Relaxed structures from a DFT study of interstitial O near the interface of SiO2 on the polar faces of Al0.25Ga0.75N

They can include metastable forms and reference structures, such as a clean host or a free molecule. Learned potentials proposed many of the starting structures, and made any amorphous part.

A periodic cell (Al20Ga59H6N75O74Si33), relaxed in r2SCAN:
267
Lattice="11.4786 0 0 -0.4415 11.4701 0 0.8757 -0.6175 24.9292" pbc="T T T"
N 2.316 8.825 0.442
N 8.522 7.164 0.498
N 5.449 7.92 0.613
N 4.653 11.105 0.613
N 9.425 4.133 0.683
N 3.308 5.699 0.727
N 0.177 6.426 0.714
N 6.262 4.877 0.752
N 7.792 10.314 0.845
N 1.901 0.402 0.865
N 10.389 1.102 0.931
N 7.249 1.893 0.879
N 1.049 3.374 0.852
N 10.776 9.546 0.854
N 4.148 2.687 0.96
Ga 10.315 7.695 1.242
Ga 4.13 9.281 1.165
Ga 3.75 0.851 1.343
Ga 11.172 4.681 1.346
Ga 8.054 5.388 1.256
Al 5.042 6.181 1.349
Ga 1.94 7.021 1.267
Ga 7.212 8.495 1.294
Al 1.075 10.05 1.283
Ga 6.823 0.081 1.396
Ga 9.041 2.375 1.414
Ga 2.8 3.964 1.434
Al 9.5 10.83 1.444
Al 0.608 1.637 1.458
Ga 5.926 3.16 1.506
N 8.054 5.44 3.243
N 10.292 7.712 3.219
N 4.128 9.224 3.197
N 1.119 9.978 3.202
N 6.796 0.084 3.327
N 3.739 0.851 3.303
N 0.641 1.635 3.323
N 11.187 4.681 3.29
N 5.025 6.218 3.263
N 1.99 7.008 3.256
N 7.174 8.477 3.251
N 9.46 10.783 3.316
N 8.994 2.396 3.356
N 5.926 3.199 3.418
N 2.823 3.99 3.367
Ga 1.961 0.32 3.887
Ga 10.341 1.113 3.937
Ga 9.409 4.203 3.93
Al 6.334 4.975 3.916
Al 3.282 5.745 3.902
Ga 0.183 6.474 3.877
Ga 8.53 7.216 3.891
Al 5.438 7.985 3.858
Al 2.405 8.757 3.873
Ga 10.802 9.492 3.868
Ga 7.68 10.259 3.927
Ga 4.587 11.009 3.92
Ga 7.229 1.873 3.98
Ga 4.138 2.652 3.956
Ga 1.046 3.426 3.952
N 1.951 0.337 5.83
N 6.339 4.973 5.815
N 3.248 5.755 5.809
N 8.538 7.244 5.848
N 5.428 8.026 5.775
N 2.422 8.738 5.806
N 10.791 9.509 5.816
N 10.333 1.108 5.872
N 7.206 1.838 5.913
N 4.128 2.648 5.894
N 1.008 3.44 5.883
N 9.456 4.212 5.878
N 0.201 6.448 5.853
N 7.638 10.305 5.882
N 4.613 11.005 5.888
Al 1.942 6.982 6.42
Al 6.779 0.084 6.488
Ga 3.713 0.838 6.483
Ga 0.63 1.62 6.481
Ga 8.997 2.396 6.464
Ga 5.912 3.188 6.493
Ga 2.794 3.959 6.458
Al 11.197 4.695 6.458
Ga 8.093 5.462 6.519
Ga 5.024 6.247 6.501
Ga 10.318 7.74 6.461
Ga 7.189 8.502 6.499
Al 4.155 9.252 6.453
Ga 1.073 10.027 6.459
Ga 9.448 10.776 6.456
N 11.195 4.668 8.344
N 1.941 6.961 8.323
N 6.772 0.106 8.385
N 3.683 0.885 8.438
N 0.662 1.577 8.424
N 8.99 2.384 8.383
N 5.877 3.228 8.447
N 2.82 3.92 8.395
N 10.29 7.771 8.411
N 4.191 9.231 8.369
N 1.081 10.094 8.426
N 9.453 10.766 8.393
N 8.047 5.444 8.473
N 5.072 6.247 8.499
N 7.146 8.48 8.466
Al 4.127 2.676 8.943
Ga 0.131 6.463 8.947
Ga 2.393 8.758 8.922
Ga 10.322 1.102 8.981
Ga 7.219 1.909 9.027
Ga 1.042 3.391 9.044
Ga 9.428 4.166 9.026
Ga 3.285 5.686 9.034
Ga 7.671 10.281 9.007
Ga 4.572 11.042 9.031
Al 1.969 0.368 9.056
Al 6.33 4.952 9.137
Ga 8.528 7.241 9.108
Ga 10.793 9.536 9.082
Al 5.434 8.008 9.153
N 4.093 2.729 10.78
N 10.308 1.12 10.886
N 9.44 4.105 10.938
N 0.163 6.489 10.873
N 2.371 8.686 10.858
N 7.703 10.291 10.926
N 1.998 0.391 11.008
N 7.261 1.916 10.979
N 0.999 3.31 10.992
N 3.212 5.722 11.021
N 4.539 11.024 11.022
N 6.321 4.934 11.101
N 8.546 7.246 11.05
N 5.352 8.08 11.147
N 10.839 9.579 11.084
Al 1.885 6.954 11.193
Ga 6.802 0.113 11.525
Ga 3.811 1.004 11.514
Ga 11.205 4.674 11.531
Ga 9.443 10.831 11.541
Al 0.557 1.539 11.573
Al 9.027 2.369 11.563
Ga 5.826 3.083 11.58
Ga 1.19 10.052 11.592
Ga 2.757 3.892 11.656
Ga 8.166 5.41 11.664
Ga 10.341 7.741 11.75
Ga 7.227 8.54 11.692
Al 3.952 9.337 11.657
Ga 4.981 6.218 11.804
O 5.067 1.976 13.033
O 2.65 9.761 13.108
O 11.711 0.948 13.19
H 2.804 3.786 13.175
O 6.94 -0.064 13.296
O 9.307 2.129 13.256
O 11.382 5.148 13.271
H 10.542 7.858 13.264
O 8.684 5.266 13.384
O 7.521 8.912 13.463
O 4.976 6.059 13.633
O 9.081 11.033 13.756
Si 10.291 1.077 13.969
Si 7.494 10.407 14.049
Si 10.073 5.245 14.196
Si 5.193 2.28 14.642
O 3.248 7.711 14.623
Si 2.976 9.294 14.683
O 6.364 3.428 14.765
O 4.366 10.063 14.905
Si 4.12 6.373 14.962
O 3.716 2.72 15.139
O 10.135 4.003 15.223
O 2.979 5.239 15.231
O 10.084 6.554 15.188
O 10.616 1.459 15.504
O 5.606 1.029 15.565
O 6.898 10.47 15.566
O 1.136 3.244 15.672
Si 2.671 3.756 15.808
O 1.854 9.567 15.816
O 7.732 5.598 15.895
Si 5.354 10.925 15.854
Si 11.051 2.959 16.012
Si 7.099 4.085 16.065
O 5.015 6.599 16.337
Si 8.926 6.676 16.293
O 8.607 8.273 16.517
O 10.877 9.682 16.64
O 8.112 3.017 16.737
O 5.896 4.282 17.14
Si 0.923 9.409 17.154
Si 9.433 9.405 17.35
O 4.852 10.581 17.343
O 2.954 3.791 17.378
O 10.605 3.075 17.578
O 8.568 10.753 17.628
Si 5.553 5.775 17.667
O 9.436 6.194 17.756
O 1.01 7.938 17.879
Si 9.047 2.977 18.073
O 1.39 10.538 18.243
O 6.883 6.286 18.498
Si 3.08 4.625 18.733
O 4.344 5.645 18.723
O 9.838 8.921 18.849
Si 5.331 -0.432 18.894
O 8.865 1.599 18.874
O 1.768 5.551 18.939
Si 8.394 5.786 18.931
Si 8.432 0.056 18.956
O 4.435 0.914 19.097
O 8.547 4.173 19.063
O 6.855 -0.023 19.154
Si 1.33 7.079 19.244
Si 1.642 -0.376 19.771
O 3.316 3.449 19.803
O 4.413 9.756 19.78
O 2.572 7.827 19.949
O 2.053 1.176 19.974
Si 3.528 1.872 20.061
Si 9.901 9.848 20.19
O 11.147 10.867 20.199
O 8.872 6.486 20.304
O 11.539 6.923 20.263
O 8.607 10.794 20.266
Si 3.235 9.102 20.689
O 2.108 10.26 20.813
Si 10.151 7.137 21.061
O 9.971 8.726 21.334
O 4.301 1.932 21.48
O 5.805 -0.201 22.05
O 6.298 8.081 22.223
O 3.599 8.614 22.192
Si 5.22 1.204 22.558
O 10.103 6.487 22.58
O 5.353 4.154 23.242
O 11.485 4.263 23.273
O 1.552 7.293 23.259
O 6.438 1.921 23.376
O 10.241 1.866 23.387
O 8.805 4.023 23.36
O 2.757 4.665 23.358
O 8.268 -0.565 23.515
O 1.556 0.841 23.492
O 7.435 6.119 23.457
O 4.668 6.58 23.548
Si 2.713 8.353 23.539
O 5.809 8.831 23.456
O 8.585 8.289 23.602
O 10.357 10.265 23.63
Ga 6.049 10.653 23.595
O 4.135 0.656 23.712
Ga 7.039 3.728 23.734
Ga 1.2 5.549 23.687
Si 8.957 6.711 23.702
Si 6.179 7.197 23.678
O 2.034 9.844 23.674
Si 10.236 3.415 23.791
Ga 11.297 0.524 23.881
Si 4.208 5.05 23.855
Si 2.737 -0.075 24.033
Si 8.868 9.816 24.006
H 8.106 1.258 24.783
H 1.955 2.753 24.756
H 11.596 9.016 24.762
H 5.116 2.105 24.875

A periodic cell (Al20Ga59H6N75O74Si33, charge +1, net moment 1 μB), relaxed in r2SCAN:
267
Lattice="11.4786 0 0 -0.4415 11.4701 0 0.8757 -0.6175 24.9292" pbc="T T T"
N 2.322 8.854 0.44
N 8.502 7.184 0.491
N 3.345 5.809 0.593
N 9.428 4.166 0.655
N 6.272 4.899 0.688
N 0.185 6.457 0.673
N 7.244 1.909 0.816
N 1.071 3.431 0.816
N 5.479 8.078 0.819
N 10.76 9.579 0.839
N 7.803 10.395 0.795
N 1.923 0.447 0.853
N 10.428 1.158 0.899
N 4.139 2.728 0.882
N 4.585 11.104 1.025
Ga 8.053 5.409 1.246
Ga 1.94 7.047 1.239
Ga 10.321 7.719 1.227
Ga 2.826 4.053 1.349
Ga 11.175 4.716 1.324
Al 5.06 6.21 1.27
Ga 7.3 8.574 1.346
Ga 4.038 9.298 1.322
Al 1.06 10.092 1.274
Ga 6.841 0.12 1.379
Ga 3.697 0.95 1.418
Al 0.635 1.693 1.446
Ga 9.043 2.404 1.371
Al 9.516 10.894 1.425
Ga 5.922 3.186 1.465
N 8.058 5.474 3.227
N 5.039 6.272 3.202
N 1.991 7.047 3.228
N 10.297 7.744 3.202
N 1.115 10.018 3.194
N 6.801 0.121 3.323
N 0.649 1.679 3.308
N 8.99 2.428 3.317
N 2.837 4.052 3.299
N 11.189 4.715 3.266
N 7.202 8.527 3.281
N 4.102 9.258 3.305
N 9.46 10.829 3.295
N 3.723 0.917 3.353
N 5.924 3.238 3.376
Ga 1.944 0.357 3.909
Ga 10.344 1.158 3.927
Ga 1.063 3.475 3.928
Ga 9.412 4.23 3.915
Al 6.336 5.014 3.892
Al 3.292 5.796 3.877
Ga 0.185 6.504 3.869
Ga 8.543 7.242 3.902
Al 5.451 8.023 3.875
Al 2.376 8.787 3.911
Ga 10.793 9.528 3.862
Ga 7.692 10.311 3.95
Ga 4.586 11.064 3.949
Ga 7.229 1.917 3.97
Ga 4.137 2.722 3.959
N 1.943 0.364 5.841
N 6.336 5.001 5.794
N 3.251 5.788 5.787
N 0.2 6.473 5.842
N 5.434 8.049 5.784
N 2.404 8.761 5.827
N 10.783 9.536 5.81
N 10.331 1.139 5.86
N 7.201 1.869 5.902
N 4.127 2.689 5.89
N 1.014 3.473 5.861
N 9.455 4.235 5.862
N 8.54 7.266 5.852
N 7.637 10.338 5.894
N 4.611 11.04 5.904
Al 1.939 7.001 6.427
Al 6.777 0.117 6.502
Ga 3.708 0.873 6.489
Ga 0.626 1.655 6.481
Ga 8.993 2.422 6.464
Ga 5.912 3.22 6.497
Ga 2.792 3.996 6.461
Al 11.196 4.719 6.452
Ga 8.091 5.483 6.517
Ga 5.025 6.27 6.506
Ga 10.319 7.763 6.468
Ga 7.192 8.527 6.511
Al 4.152 9.278 6.458
Ga 1.059 10.054 6.475
Ga 9.448 10.807 6.465
N 11.19 4.682 8.338
N 1.936 6.972 8.327
N 6.768 0.126 8.396
N 3.678 0.905 8.442
N 0.656 1.597 8.422
N 8.983 2.4 8.382
N 5.874 3.246 8.45
N 2.816 3.94 8.394
N 10.288 7.784 8.417
N 4.188 9.247 8.373
N 1.072 10.112 8.434
N 9.448 10.783 8.4
N 8.042 5.459 8.472
N 5.069 6.261 8.5
N 7.144 8.496 8.476
Al 4.122 2.695 8.949
Ga 2.388 8.774 8.922
Ga 10.317 1.121 8.987
Ga 7.214 1.925 9.041
Ga 1.038 3.408 9.05
Ga 9.424 4.18 9.028
Ga 3.283 5.702 9.044
Ga 0.126 6.474 8.957
Ga 7.665 10.298 9.02
Ga 4.565 11.059 9.042
Al 1.963 0.387 9.064
Al 6.326 4.968 9.146
Ga 8.524 7.252 9.12
Ga 10.787 9.549 9.092
Al 5.429 8.021 9.163
N 4.085 2.741 10.784
N 10.301 1.128 10.891
N 9.434 4.109 10.94
N 0.158 6.49 10.888
N 2.363 8.697 10.852
N 7.692 10.296 10.941
N 1.993 0.397 11.017
N 7.253 1.921 10.995
N 0.995 3.313 10.996
N 3.206 5.732 11.028
N 4.529 11.028 11.034
N 6.313 4.942 11.112
N 8.539 7.246 11.067
N 10.829 9.58 11.093
Al 1.88 6.965 11.195
N 5.343 8.08 11.163
Ga 6.79 0.118 11.548
Ga 3.805 1.016 11.527
Ga 11.199 4.673 11.538
Ga 9.435 10.836 11.54
Al 0.549 1.542 11.584
Al 9.02 2.375 11.576
Ga 5.815 3.09 11.584
Ga 1.18 10.054 11.595
Ga 2.749 3.902 11.666
Ga 8.161 5.408 11.68
Ga 7.217 8.543 11.708
Al 3.942 9.336 11.665
Ga 4.969 6.217 11.83
Ga 10.334 7.743 11.764
O 5.031 1.951 13.029
O 2.623 9.699 13.125
O 11.696 0.928 13.194
H 2.802 3.808 13.187
O 6.927 -0.064 13.323
O 9.303 2.118 13.269
O 11.361 5.083 13.294
H 10.538 7.841 13.28
O 8.664 5.2 13.402
O 7.493 8.907 13.486
O 4.938 6.013 13.663
O 9.062 11.018 13.783
Si 10.279 1.055 13.977
Si 7.474 10.4 14.074
Si 10.053 5.177 14.215
Si 5.151 2.232 14.642
O 3.212 7.644 14.684
Si 2.965 9.23 14.692
O 6.341 3.357 14.786
O 4.379 9.977 14.864
Si 4.1 6.312 15.009
O 3.678 2.67 15.145
O 10.055 6.497 15.198
O 10.119 3.96 15.28
O 2.969 5.179 15.325
O 10.605 1.411 15.519
O 5.547 0.973 15.559
O 6.869 10.454 15.602
O 1.117 3.2 15.757
Si 5.303 10.874 15.838
Si 2.66 3.688 15.877
O 7.716 5.499 15.923
O 1.875 9.537 15.854
Si 11.03 2.899 16.055
Si 7.078 3.989 16.092
Si 8.903 6.58 16.308
O 5.01 6.526 16.384
O 8.567 8.18 16.541
O 10.887 9.525 16.651
O 8.078 2.906 16.776
O 5.885 4.193 17.174
Si 0.944 9.346 17.18
Si 9.441 9.286 17.341
O 4.695 10.544 17.302
O 2.977 3.663 17.447
O 10.566 2.955 17.626
Si 5.548 5.687 17.702
O 8.634 10.674 17.652
O 9.427 6.101 17.77
O 1.105 7.911 17.963
Si 9.011 2.872 18.112
O 1.305 10.53 18.253
O 6.883 6.198 18.534
Si 3.095 4.513 18.796
O 4.359 5.534 18.781
Si 4.775 10.995 18.849
Si 8.365 -0.053 18.901
O 8.802 1.483 18.936
O 9.794 8.819 18.862
O 6.801 -0.222 19.021
O 1.791 5.463 18.964
Si 8.394 5.693 18.952
O 4.421 0.905 19.127
O 8.532 4.076 19.1
Si 1.387 6.99 19.297
Si 1.529 -0.433 19.788
O 4.271 9.739 19.764
O 3.3 3.363 19.91
O 2.039 1.07 20.073
O 2.624 7.67 20.093
O 10.977 10.893 20.142
Si 3.514 1.786 20.172
Si 9.852 9.743 20.185
O 8.897 6.401 20.317
O 11.566 6.848 20.275
O 8.386 10.557 20.314
Si 3.155 9.054 20.728
O 1.89 10.069 20.806
Si 10.182 7.044 21.067
O 9.995 8.65 21.329
O 6.022 -0.14 21.587
O 4.271 1.754 21.6
O 6.468 8.376 21.841
Ga 6.881 10.147 21.804
O 3.648 8.773 22.267
Si 5.378 0.998 22.517
O 10.15 6.421 22.587
Si 6.233 7.349 23.04
O 5.397 4.127 23.195
O 4.799 6.594 23.16
O 1.601 7.312 23.217
O 6.506 1.851 23.312
O 8.817 4.051 23.334
O 11.537 4.258 23.26
O 2.814 4.746 23.25
O 7.452 6.257 23.269
O 7.723 10.696 23.301
O 10.292 1.895 23.356
O 1.71 0.892 23.471
O 4.372 0.257 23.644
Ga 1.239 5.566 23.648
O 8.805 8.314 23.569
Si 2.698 8.409 23.563
O 10.354 10.394 23.583
Ga 7.06 3.65 23.675
Si 4.284 5.125 23.699
Si 8.986 6.727 23.68
O 1.927 9.843 23.73
Si 10.259 3.446 23.766
Ga 11.42 0.602 23.855
Si 2.836 -0.1 24.016
Si 8.898 9.85 23.965
O 6.239 8.234 24.455
H 8.043 1.258 24.721
H 1.957 2.788 24.72
H 11.592 9.052 24.747
H 5.12 2.087 24.796

A periodic cell (Al20Ga59H6N75O74Si33, charge +1, net moment 1 μB), relaxed in r2SCAN:
267
Lattice="11.4786 0 0 -0.4415 11.4701 0 0.8757 -0.6175 24.9292" pbc="T T T"
N 8.513 7.19 0.486
N 2.321 8.822 0.45
N 9.426 4.158 0.657
N 6.266 4.894 0.724
N 3.335 5.736 0.688
N 0.18 6.439 0.694
N 5.446 7.961 0.658
N 1.937 0.423 0.85
N 7.248 1.905 0.824
N 1.066 3.403 0.835
N 10.773 9.562 0.85
N 7.798 10.393 0.776
N 10.43 1.148 0.907
N 4.142 2.688 0.915
N 4.605 11.05 0.984
Ga 8.056 5.406 1.246
Ga 10.321 7.711 1.239
Ga 11.175 4.696 1.336
Ga 1.934 7.018 1.27
Ga 7.249 8.557 1.287
Ga 4.075 9.23 1.27
Al 1.074 10.068 1.272
Ga 6.848 0.115 1.372
Ga 3.714 0.898 1.42
Ga 9.047 2.395 1.377
Ga 2.817 3.994 1.404
Al 5.053 6.177 1.364
Al 9.52 10.875 1.417
Al 0.641 1.663 1.451
Ga 5.925 3.169 1.482
N 8.055 5.456 3.23
N 10.294 7.725 3.211
N 7.18 8.506 3.234
N 1.121 9.994 3.196
N 6.8 0.101 3.314
N 0.651 1.65 3.314
N 8.991 2.41 3.323
N 2.832 4.011 3.341
N 11.188 4.692 3.277
N 5.032 6.23 3.262
N 1.988 7.017 3.252
N 4.119 9.215 3.255
N 9.459 10.805 3.289
N 3.731 0.879 3.354
N 5.925 3.212 3.393
Ga 1.949 0.33 3.911
Ga 10.342 1.134 3.926
Ga 1.054 3.443 3.945
Ga 9.41 4.213 3.921
Al 6.34 4.983 3.916
Al 3.283 5.759 3.908
Ga 0.178 6.482 3.88
Ga 8.533 7.231 3.888
Al 5.453 7.991 3.878
Al 2.385 8.762 3.9
Ga 10.797 9.51 3.861
Ga 7.688 10.283 3.93
Ga 4.593 11.027 3.937
Ga 7.232 1.892 3.974
Ga 4.142 2.684 3.973
N 1.945 0.345 5.844
N 6.339 4.979 5.811
N 3.247 5.765 5.809
N 8.534 7.254 5.842
N 5.434 8.032 5.784
N 2.413 8.744 5.819
N 10.785 9.52 5.809
N 10.33 1.12 5.86
N 7.203 1.847 5.904
N 4.129 2.664 5.902
N 1.009 3.452 5.875
N 9.454 4.219 5.868
N 0.197 6.456 5.85
N 7.637 10.316 5.879
N 4.613 11.013 5.894
Al 1.938 6.986 6.431
Al 6.779 0.095 6.496
Ga 3.71 0.848 6.491
Ga 0.625 1.633 6.485
Ga 8.994 2.404 6.465
Ga 5.914 3.197 6.504
Ga 2.79 3.971 6.469
Al 11.194 4.702 6.459
Ga 8.093 5.47 6.521
Ga 5.025 6.251 6.511
Ga 10.314 7.749 6.464
Ga 7.191 8.512 6.511
Al 4.154 9.258 6.462
Ga 1.063 10.035 6.472
Ga 9.446 10.789 6.46
N 11.19 4.67 8.344
N 1.935 6.963 8.329
N 6.769 0.111 8.391
N 3.679 0.889 8.444
N 0.655 1.582 8.426
N 8.983 2.388 8.383
N 2.814 3.925 8.4
N 10.285 7.773 8.413
N 4.188 9.234 8.375
N 1.073 10.098 8.433
N 9.446 10.771 8.396
N 5.875 3.232 8.455
N 8.043 5.449 8.475
N 5.068 6.25 8.504
N 7.143 8.485 8.474
Ga 2.388 8.761 8.926
Ga 10.316 1.108 8.987
Ga 7.215 1.911 9.04
Al 4.121 2.681 8.95
Ga 9.423 4.169 9.03
Ga 3.281 5.689 9.044
Ga 0.125 6.465 8.955
Ga 7.665 10.286 9.021
Ga 4.568 11.047 9.041
Al 1.963 0.373 9.064
Ga 1.037 3.394 9.054
Al 6.327 4.957 9.147
Ga 8.523 7.244 9.121
Ga 10.786 9.538 9.087
Al 5.43 8.01 9.164
N 4.083 2.733 10.784
N 10.299 1.121 10.892
N 9.433 4.103 10.941
N 0.156 6.486 10.883
N 2.363 8.688 10.858
N 7.693 10.291 10.943
N 1.991 0.391 11.015
N 7.253 1.915 10.993
N 0.992 3.305 11
N 3.205 5.724 11.028
N 4.532 11.025 11.032
N 6.313 4.936 11.111
N 8.537 7.245 11.067
N 10.83 9.576 11.088
Al 1.878 6.956 11.198
N 5.345 8.076 11.161
Ga 6.792 0.113 11.549
Ga 3.804 1.008 11.524
Ga 11.198 4.67 11.535
Ga 9.437 10.83 11.536
Al 0.547 1.534 11.586
Al 9.019 2.37 11.576
Ga 5.815 3.084 11.583
Ga 1.181 10.05 11.595
Ga 2.749 3.895 11.667
Ga 8.159 5.405 11.675
Ga 7.217 8.54 11.715
Al 3.944 9.334 11.66
Ga 4.969 6.214 11.824
Ga 10.335 7.739 11.759
O 5.036 1.962 13.031
O 2.63 9.736 13.112
O 11.691 0.923 13.197
H 2.801 3.805 13.187
O 6.926 -0.059 13.325
O 9.302 2.12 13.269
O 11.37 5.109 13.285
H 10.542 7.85 13.274
O 8.67 5.222 13.396
O 7.487 8.913 13.494
O 4.942 6.022 13.656
O 9.057 11.023 13.806
Si 10.276 1.059 13.983
Si 7.468 10.407 14.085
Si 10.062 5.208 14.204
Si 5.159 2.264 14.638
O 3.215 7.674 14.639
Si 2.97 9.261 14.675
O 6.339 3.402 14.764
O 4.375 10.013 14.869
Si 4.096 6.344 14.991
O 3.687 2.703 15.147
O 10.062 6.532 15.182
O 10.125 3.99 15.265
O 2.966 5.213 15.314
O 10.607 1.439 15.52
O 5.567 1.012 15.559
O 6.858 10.471 15.611
O 1.122 3.225 15.738
O 1.882 9.56 15.836
Si 5.297 10.91 15.845
Si 2.661 3.721 15.868
O 7.706 5.568 15.893
Si 11.036 2.932 16.042
Si 7.071 4.057 16.062
Si 8.902 6.64 16.28
O 4.997 6.585 16.364
O 8.585 8.246 16.503
O 10.906 9.589 16.628
O 8.08 2.985 16.747
O 5.877 4.256 17.144
Si 0.955 9.376 17.162
Si 9.456 9.351 17.306
O 4.678 10.604 17.31
O 2.965 3.701 17.44
O 10.569 3.015 17.611
O 8.667 10.753 17.601
Si 5.533 5.745 17.68
O 9.412 6.168 17.748
O 1.076 7.927 17.92
Si 9.009 2.954 18.083
O 1.345 10.54 18.246
O 6.866 6.263 18.507
Si 8.387 0.022 18.84
Si 3.086 4.559 18.784
O 4.342 5.588 18.754
O 9.789 8.888 18.834
Si 5.238 -0.43 18.861
O 8.782 1.562 18.895
Si 8.376 5.764 18.929
O 6.836 -0.216 18.989
O 1.772 5.497 18.96
O 8.526 4.148 19.078
O 4.472 0.965 19.163
Si 1.368 7.03 19.267
Si 1.574 -0.398 19.775
O 4.299 9.79 19.781
O 3.311 3.418 19.901
O 2.062 1.115 20.035
O 2.612 7.731 20.025
O 11.023 10.933 20.125
Si 3.526 1.843 20.177
Si 9.882 9.807 20.157
O 8.875 6.479 20.289
O 11.547 6.91 20.253
O 8.45 10.686 20.272
Si 3.173 9.076 20.714
O 1.932 10.125 20.812
Si 10.161 7.106 21.043
O 9.982 8.716 21.308
O 6.1 0.082 21.534
O 4.219 1.831 21.638
O 6.546 8.707 21.845
Ga 7.045 10.479 21.756
O 3.639 8.71 22.23
Si 5.352 1.085 22.529
O 10.122 6.458 22.554
O 5.418 4.234 23.189
O 1.6 7.288 23.219
O 8.375 -0.566 23.266
O 8.806 4.043 23.34
O 11.508 4.288 23.252
O 2.807 4.713 23.317
O 6.192 8.795 23.298
O 6.446 1.917 23.39
O 10.324 1.897 23.352
O 7.444 6.304 23.369
O 1.733 0.875 23.475
O 4.728 6.652 23.489
Si 2.724 8.367 23.55
O 4.386 0.246 23.617
O 8.803 8.355 23.573
O 10.46 10.352 23.633
Ga 7.05 3.691 23.712
Ga 1.232 5.557 23.671
Si 9.002 6.771 23.681
O 1.972 9.812 23.727
Si 10.253 3.446 23.767
Si 4.256 5.099 23.811
Si 6.194 7.251 23.828
Ga 11.444 0.601 23.862
Si 2.857 -0.126 24.009
Si 8.956 9.893 23.951
H 8.055 1.257 24.729
H 1.973 2.768 24.739
H 5.137 2.061 24.829
H 11.606 9.038 24.757
